Simulation summary

| crystal | symmetry | case | method | remark | net magnetic moment μ [μB/atom] |
|---|---|---|---|---|---|
| ZnCr4C2P | No. 187 | (11-20) surface plane, slab thickness = 7.2 Å | DFT (PBEsol) | - | 0.32 |
| Al5Cu2NiCoRu | No. 38 | - | HSE06 hybrid DFT | - | 0.08 |
| NiTlO3 | No. 62 | (001) surface plane, slab thickness = 10.4 Å | HISS | - | 0.20 |
| CrB4 | Pnnm | (001) surface, 7.1 Å film | DFT (PBEsol) | - | 0.10 |
| CoLaSrH6 | No. 216 | (110) surface plane, slab thickness = 7.7 Å | HISS | doubtful | 0.22 |
| V2UO6 | No. 162 | (11-20) surface plane, slab thickness = 7.4 Å | DFT (PBEsol) | - | 0.44 |
| InPt2Gd | - | (10-10)-oriented film, thickness ≈ 8 Å | HSE06 hybrid DFT | - | 1.84 |
| NbEuNaKO5 | No. 129 | (100) surface plane, slab thickness = 11.3 Å | GAM | - | 0.67 |
| Pt3Fe2Mo | No. 123 | - | HSE06 hybrid DFT | - | 1.24 |
| Mn3Si | No. 225 | (110) surface plane, slab thickness = 7.9 Å | DFT-LDA | - | 0.65 |
| Ni4Pt5 | No. 12 | (001) surface plane, slab thickness = 7.6 Å | vdW-DF | - | 0.46 |
| TaTiO4 | No. 13 | (010) surface plane, slab thickness = 5.6 Å | r2SCAN meta-GGA | - | 0.17 |
| NiCo2Fe3 | No. 99 | - | DFT (PBEsol) | - | 1.78 |
| MnRuCoSi | F-43m | (110) surface, 8.1 Å film | TM | - | 0.99 |
| Fe4Co8SiGe3 | No. 221 | - | DFT (PBEsol) | - | 1.32 |
| GaFe8 | No. 139 | - | r²SCAN+rVV10 | - | 2.30 |
| Pd5Fe | No. 65 | (010) surface plane, slab thickness = 11.4 Å | HSE06 hybrid DFT | - | 0.91 |
| ThCr2Si2-type Fe2HoSi2 | - | - | HSE06 hybrid DFT | - | 1.19 |
| Ag3Ti2 | No. 129 | (100) surface plane, slab thickness = 6.7 Å | DFT (PBEsol) | - | 0.19 |
| AlGaMn4 | No. 65 | (100) surface plane, slab thickness = 5.8 Å | HSE06 hybrid DFT | - | 2.51 |
| Ho2O3 | P-3m1 | - | r2SCAN meta-GGA | not the ground state | 1.60 |
| NaCrSe2 | R3m | (11-20) surface, 5.6 Å film | r²SCAN+rVV10 | - | 0.75 |
| cubic double perovskite TaHoBa2O6 | - | (110) surface plane, slab thickness = 5.9 Å | MS1 | - | 0.40 |
| NiIr2O6 | No. 136 | (001) surface plane, slab thickness = 18.5 Å | HSE06 hybrid DFT | - | 0.33 |